{"compound": "YAlGe(130)", "space_group": "#63", "method": "r²SCAN", "surface energy [J m-2]": 0.98}
{"compound": "AgZn2AlSe4", "space_group": "#121", "method": "HSE06", "total magnetic moment per atom [μB/atom]": 0.00}
{"compound": "Zr2Ni3Al5", "space_group": "#36", "method": "r²SCAN", "shear modulus G [GPa]": 73, "E [GPa]": 186}
{"compound": "Mo13O33", "space_group": "P1", "method": "r²SCAN+U", "remark": "the magnetic order is undecided", "total magnetic moment per atom [μB/atom]": 0.00}